Calculations on a Cr2Fe(010) slab [Fmmm] (9.7 Å thick film) with MEAM (force field) yield a surface energy of 2.24 J/m2. With DFT-PBEsol, we obtain for a MgIrGe(100) slab [P4/nmm] (6.1 Å thick film) a work function of 4.36 eV.